We ran DFT (r2SCAN) on Nb4AlC2S (space group P-6m2) and found that its electric field gradient (EFG) V_zz at aluminum nuclei is -4.51 ×10²¹ V/m², its aluminum electric field gradient (EFG) asymmetry parameter is 0.00, its Al quadrupolar coupling constant C_Q (absolute value) is 16.0 MHz, its max. NQR freq. (Al) is 4.80 MHz, its electric field gradient (EFG) V_zz at carbon nuclei is 0.31 ×10²¹ V/m² and its carbon electric field gradient (EFG) asymmetry parameter is 0.00.
We ran DFT (r2SCAN) on La3Ni2Si2N3 (space group I4/mmm) and found that its electric field gradient (EFG) V_zz at nickel nuclei is -2.45 ×10²¹ V/m², its nickel electric field gradient (EFG) asymmetry parameter is 0.00, its Ni quadrupolar coupling constant C_Q (absolute value) is 9.61 MHz, its max. NQR freq. (Ni) is 4.80 MHz, its electric field gradient (EFG) V_zz at silicon nuclei is -1.70 ×10²¹ V/m² and its silicon electric field gradient (EFG) asymmetry parameter is 0.00.
When Ba2ZnSnN (space group P21/m) is calculated with r2SCAN+rVV10, the electric field gradient (EFG) V_zz at nitrogen nuclei is 1.74 ×10²¹ V/m², the nitrogen electric field gradient (EFG) asymmetry parameter is 0.27, the N quadrupolar coupling constant C_Q (absolute value) is 0.859 MHz and the max. NQR freq. (N) is 0.702 MHz.
When LaY4S6 (space group Cmcm) is calculated with DFT (r2SCAN), the electric field gradient (EFG) V_zz at lanthanum nuclei is 14.2 ×10²¹ V/m², the lanthanum electric field gradient (EFG) asymmetry parameter is 0.75, the La quadrupolar coupling constant C_Q (absolute value) is 70.8 MHz and the max. NQR freq. (La) is 14.3 MHz.
We ran DFT (r2SCAN) on Y2IrZnC (space group P4/mmm) and found that its electric field gradient (EFG) V_zz at yttrium nuclei is -13.5 ×10²¹ V/m², its yttrium electric field gradient (EFG) asymmetry parameter is 0.76, its electric field gradient (EFG) V_zz at zinc nuclei is -3.57 ×10²¹ V/m², its zinc electric field gradient (EFG) asymmetry parameter is 0.00, its Zn quadrupolar coupling constant C_Q (absolute value) is 10.5 MHz and its max. NQR freq. (Zn) is 3.16 MHz.
We ran DFT (r2SCAN) on Pd6AuBi2 (space group C2/m) and found that its electric field gradient (EFG) V_zz at bismuth nuclei is -8.19 ×10²¹ V/m², its bismuth electric field gradient (EFG) asymmetry parameter is 0.30, its Bi quadrupolar coupling constant C_Q (absolute value) is 83.5 MHz and its max. NQR freq. (Bi) is 13.8 MHz.
We ran DFT (r2SCAN) on Sc2ZrPdCu2Al3 (space group Amm2) and found that its electric field gradient (EFG) V_zz at copper nuclei is -2.25 ×10²¹ V/m², its copper electric field gradient (EFG) asymmetry parameter is 0.90, its Cu quadrupolar coupling constant C_Q (absolute value) is 12.0 MHz and its max. NQR freq. (Cu) is 6.74 MHz.
We ran r2SCAN+rVV10 on Sr6PdP2N (space group P21/c) and found that its electric field gradient (EFG) V_zz at phosphorus nuclei is 2.03 ×10²¹ V/m², its phosphorus electric field gradient (EFG) asymmetry parameter is 0.92, its electric field gradient (EFG) V_zz at nitrogen nuclei is 1.42 ×10²¹ V/m², its nitrogen electric field gradient (EFG) asymmetry parameter is 0.95, its N quadrupolar coupling constant C_Q (absolute value) is 0.703 MHz and its max. NQR freq. (N) is 0.695 MHz.
When MgPd4Sn (space group C2/m) is calculated with DFT (r2SCAN), the electric field gradient (EFG) V_zz at magnesium nuclei is 0.77 ×10²¹ V/m², the magnesium electric field gradient (EFG) asymmetry parameter is 0.75, the Mg quadrupolar coupling constant C_Q (absolute value) is 3.73 MHz, the max. NQR freq. (Mg) is 1.03 MHz, the electric field gradient (EFG) V_zz at tin nuclei is -1.54 ×10²¹ V/m² and the tin electric field gradient (EFG) asymmetry parameter is 0.97.
We ran DFT (r2SCAN) on LaCr4C4 (space group I4/m) and found that its electric field gradient (EFG) V_zz at lanthanum nuclei is 10.1 ×10²¹ V/m², its lanthanum electric field gradient (EFG) asymmetry parameter is 0.37, its La quadrupolar coupling constant C_Q (absolute value) is 50.5 MHz, its max. NQR freq. (La) is 10.7 MHz, its electric field gradient (EFG) V_zz at chromium nuclei is -1.75 ×10²¹ V/m² and its chromium electric field gradient (EFG) asymmetry parameter is 0.64.
We ran DFT (r2SCAN) on Ca2Pd3Ga4Al (space group P-4m2) and found that its electric field gradient (EFG) V_zz at calcium nuclei is 1.53 ×10²¹ V/m², its calcium electric field gradient (EFG) asymmetry parameter is 0.04, its Ca quadrupolar coupling constant C_Q (absolute value) is 1.51 MHz, its max. NQR freq. (Ca) is 0.323 MHz, its electric field gradient (EFG) V_zz at aluminum nuclei is -0.65 ×10²¹ V/m² and its aluminum electric field gradient (EFG) asymmetry parameter is 0.00.
When Ca3Pt9B2As (space group P-3m1) is calculated with DFT (r2SCAN), the electric field gradient (EFG) V_zz at boron nuclei is -0.16 ×10²¹ V/m², the boron electric field gradient (EFG) asymmetry parameter is 0.00, the B quadrupolar coupling constant C_Q (absolute value) is 0.155 MHz, the max. NQR freq. (B) is 0.077 MHz, the electric field gradient (EFG) V_zz at arsenic nuclei is -6.48 ×10²¹ V/m² and the arsenic electric field gradient (EFG) asymmetry parameter is 0.00.
We ran DFT (r2SCAN) on orthorhombic lutetium tungstate and found that its electric field gradient (EFG) V_zz at lutetium nuclei is 3.63 ×10²¹ V/m², its lutetium electric field gradient (EFG) asymmetry parameter is 0.27, its Lu quadrupolar coupling constant C_Q (absolute value) is 306 MHz and its max. NQR freq. (Lu) is 65.1 MHz.
We ran DFT (r2SCAN) on CrMn2CuN (space group P-4m2) and found that its electric field gradient (EFG) V_zz at nitrogen nuclei is -1.70 ×10²¹ V/m², its nitrogen electric field gradient (EFG) asymmetry parameter is 0.00, its N quadrupolar coupling constant C_Q (absolute value) is 0.840 MHz and its max. NQR freq. (N) is 0.630 MHz.
When Ba3Al2Te6 (space group C2/c) is calculated with r2SCAN+rVV10, the electric field gradient (EFG) V_zz at aluminum nuclei is -1.23 ×10²¹ V/m², the aluminum electric field gradient (EFG) asymmetry parameter is 0.74, the Al quadrupolar coupling constant C_Q (absolute value) is 4.37 MHz and the max. NQR freq. (Al) is 1.21 MHz.
When ScZr3Fe8 (space group R3m) is calculated with DFT (r2SCAN), the electric field gradient (EFG) V_zz at scandium nuclei is 0.08 ×10²¹ V/m², the scandium electric field gradient (EFG) asymmetry parameter is 0.00, the Sc quadrupolar coupling constant C_Q (absolute value) is 0.413 MHz and the max. NQR freq. (Sc) is 0.088 MHz.